Simulation summary

With r2SCAN shifted to the HSE06 gap, we obtain for F$_{7}$KTl$_{2}$Zn$_{2}$ (I4/mmm, No. 139) a threshold energy for direct absorption of 1 per micrometer of 5.10 eV, a computed E$_{onset}$ − E$_{g}$ of 0.00 eV, a threshold energy for direct absorption of 10 per micrometer of 5.13 eV, a coefficient of direct absorption for 589 nm light of 0.00 per μm and an ideal solar cell efficiency for a 0.5 μm thick absorber with direct absorption only of 0.0 %.
With r2SCAN shifted to the HSE06 gap, we obtain for ErI$_{3}$O$_{9}$ (P2$_{1}$/c, No. 14) (remark: 4f levels left out) a threshold energy for direct absorption of 1 per micrometer of 5.20 eV, a computed E$_{onset}$ − E$_{g}$ of 0.06 eV, a threshold energy for direct absorption of 10 per micrometer of 5.31 eV, a coefficient of direct absorption for 589 nm light of 0.00 per μm and an ideal solar cell efficiency for a 0.5 μm thick absorber with direct absorption only of 0.0 %.